Simulation summary

Crystal  Symmetry  Theory  Surface energy [J/m²]
monoclinic Ni2Te3O8(110) surface  C2/c  r2SCAN  0.44